We ran r²SCAN on a symmetric Σ7 (321)[-111] tilt grain boundary in NiAl (CsCl structure) decorated with Al on Ni sites (1.09 solute atoms/nm²) and found that its shortest Al-Ni distance is 2.46 Å, its shortest Al-Al distance is 2.52 Å and its expansion normal to the boundary, relative to the clean one is 0.09 Å.
We ran rev-vdW-DF2 on γ′-Ni3Al (Pm-3m) and found that its shortest Al-Ni distance is 2.509 Å and its shortest Ni-Ni distance is 2.509 Å.